Calculated properties

At the r2SCAN+rVV10 level, a free-standing (100) slab of tetragonal (P42/nmc) HfO₂ with 12 cation layers (indexed with a = 3.6 Å, b = 3.6 Å, c = 5.2 Å, no adsorbates) (remark: this method missed its lab check; it may have no barrier to the lower form; only metastable) shows a change from the bulk in the spacing between cation layers 7 and 8 (counted from the face with the higher vacuum level) of -10.2 %, a change from the bulk in the spacing between cation layers 8 and 9 (counted from the face with the higher vacuum level) of 17.8 %, a change from the bulk in the spacing between cation layers 9 and 10 (counted from the face with the higher vacuum level) of -20.4 %, a change from the bulk in the spacing between cation layers 10 and 11 (counted from the face with the higher vacuum level) of 34.9 % and a change from the bulk in the spacing between cation layers 11 and 12 (counted from the face with the higher vacuum level) of -33.5 %. According to r2SCAN+rVV10, a free-standing (100) slab of polar orthorhombic (Pca21) Hf₀.₅Zr₀.₅O₂ with 12 cation layers (polar axis: c, ordering: alternate Hf and Zr planes, adsorbates: none) (remark: this method missed its lab check) has a change from the bulk in the spacing between cation layers 7 and 8 (counted from the polarization's positive face) of 0.1 %, a change from the bulk in the spacing between cation layers 8 and 9 (counted from the polarization's positive face) of 0.1 %, a change from the bulk in the spacing between cation layers 9 and 10 (counted from the polarization's positive face) of 0.3 %, a change from the bulk in the spacing between cation layers 10 and 11 (counted from the polarization's positive face) of 0.8 % and a change from the bulk in the spacing between cation layers 11 and 12 (counted from the polarization's positive face) of 1.5 %. At the r2SCAN+rVV10 level, a free-standing (101) film of 8 cation layers cut from polar orthorhombic (Pca21) ZrO2 (polar axis c, at +3% biaxial strain, with 1 × (OH⁻ added on the positive face and H⁺ added on the negative face) per 39 Å² cell) (remark: not checked against measurements) shows a change from the bulk in the spacing between cation layers 7 and 8 (counted from the polarization's positive face) of -12.6 %.